Calculated properties

KYHf$_2$O$_6$ (space group Amm2), 15 GPa | DFT (PBEsol) (remark: doubtful) | mean electron mass: 0.75 electron masses